Computed values

At the SCAN level, rhombohedral P<sub>2</sub>S<sub>2</sub>Se (space group R-3m) shows a hole effective mass (harmonic mean over directions) of 0.411 m₀. At the DFT-PBEsol level, monoclinic MgCdZn<sub>4</sub>Te<sub>6</sub> (space group Cm) shows a hole effective mass (harmonic mean over directions) of 0.249 m₀. According to DFT (LDA), tetragonal SrLaAlO<sub>4</sub> (space group I4mm) (remark: doubtful) has a hole effective mass (harmonic mean over directions) of 1.793 m₀. According to DFT (LDA), tetragonal Pb<sub>2</sub>MgS<sub>3</sub> (space group I4/mmm) has a hole effective mass (harmonic mean over directions) of 0.333 m₀. At the mTASK level, cubic Ne (space group Fm-3m) (remark: doubtful) shows a hole effective mass (harmonic mean over directions) of 7.828 m₀. According to DFT-r2SCAN, monoclinic RbVCl<sub>6</sub> (space group C2/m) (remark: doubtful) has a hole effective mass (harmonic mean over directions) of 3.286 m₀. According to revTPSS, Ga2HfO5 (space group Cmcm) (remark: doubtful) has a hole effective mass (harmonic mean over directions) of 1.352 m₀. As measured, As2O3 (amorphous) has a shear modulus of 4.5 GPa and a Young's modulus of 11.9 GPa. At the DFT-PBEsol level, tetragonal As<sub>2</sub>O<sub>3</sub> (space group P-42<sub>1</sub>c) shows a hole effective mass (harmonic mean over directions) of 2.195 m₀, an isotropic shear modulus μ (Hill approximation) of 12.71 GPa, a Young's modulus (Voigt–Reuss–Hill average) of 29.00 GPa, an elastic tensor component C<sub>11</sub> of 16.99 GPa and an elastic tensor component C<sub>12</sub> of 3.22 GPa. According to DFT-r2SCAN, orthorhombic Al<sub>3</sub>N<sub>2</sub>As (space group Cmc2<sub>1</sub>) (under biaxial strain of +2.25% in the (001) plane) has a hole effective mass (harmonic mean over directions) of 1.002 m₀, a ΔE vs. the undeformed cell of 13.02 meV/atom and a mean biaxial stress (tension positive) of 6.740 GPa. At the DFT-PBEsol level, Sr5CaO6 (space group C2/m) shows a hole effective mass (harmonic mean over directions) of 0.808 m₀. At the rMGGAC level, trigonal AlAsSiS (space group P3m1) (under biaxial strain of -0.5% in the (0001) plane) shows a hole effective mass (harmonic mean over directions) of 0.641 m₀ and a median of the optical transition energies of 5.719 eV. According to SCAN, monoclinic ordered Na<sub>0.5</sub>Li<sub>0.5</sub>HS (space group Pm) (remark: doubtful) has a hole effective mass (harmonic mean over directions) of 1.055 m₀. At the SCAN level, Sc3GaAl2N6 (space group Cm) shows a hole effective mass (harmonic mean over directions) of 0.624 m₀. According to DFT-PBEsol, tetragonal K<sub>2</sub>TeI<sub>6</sub> (space group I4/m) (lattice parameters set to K<sub>2</sub>TeAt<sub>6</sub> values) has a hole effective mass (harmonic mean over directions) of 0.653 m₀. At the DFT-HSE06 level, triclinic La<sub>2</sub>AgAuO<sub>4</sub> (space group P-1) (-1% axial strain in the [010] direction) (remark: doubtful) shows a hole effective mass (harmonic mean over directions) of 0.866 m₀. As measured, Ga2Te3 (α, cubic, F-43m) has a hole mass of 0.23 m_e. At the DFT-PBEsol level, tetragonal Ga<sub>2</sub>Te<sub>3</sub> (space group I4<sub>1</sub>md) shows a hole effective mass (harmonic mean over directions) of 0.286 m₀. At the DFT-r2SCAN level, trigonal ordered In<sub>0.25</sub>Ga<sub>0.375</sub>Al<sub>0.375</sub>Sb (space group P3m1) (remark: doubtful: the gap is so narrow that the bands may be inverted) shows a hole effective mass (harmonic mean over directions) of 0.104 m₀. According to DFT-r2SCAN, trigonal ZrGeSi<sub>2</sub>O<sub>8</sub> (space group P3) (remark: doubtful) has a hole effective mass (harmonic mean over directions) of 2.584 m₀. According to DFT-r2SCAN, monoclinic CO<sub>2</sub> (space group C2/c) (at 1.5 GPa) has a hole effective mass (harmonic mean over directions) of 2.967 m₀. At the DFT-r2SCAN level, triclinic C<sub>14</sub>H<sub>14</sub>Cl<sub>2</sub>N<sub>2</sub>OZn (space group P-1) (at 2 GPa) (remark: doubtful) shows a hole effective mass (harmonic mean over directions) of 1.781 m₀. According to vdW-DF-C09, monoclinic ordered Cd<sub>0.5</sub>Zn<sub>0.5</sub>Se<sub>0.75</sub>Te<sub>0.25</sub> (space group C2) has a hole effective mass (harmonic mean over directions) of 0.188 m₀. According to DFT-r2SCAN, Tl2GeSe3 (space group P-1) (+1.5% biaxial strain in the (001) plane, other dimensions held) has a hole effective mass (harmonic mean over directions) of 0.771 m₀, a ΔE vs. the undeformed cell of 1.144 meV/atom and a mean biaxial stress (tension positive) of 0.467 GPa. At the r2SCAN+D4 level, rhombohedral LuAlH<sub>6</sub> (space group R-3m) (at 4 GPa) (remark: doubtful) shows a hole effective mass (harmonic mean over directions) of 0.454 m₀. At the DFT-r2SCAN level, foordite (SnNb<sub>2</sub>O<sub>6</sub>) shows a hole effective mass (harmonic mean over directions) of 0.966 m₀.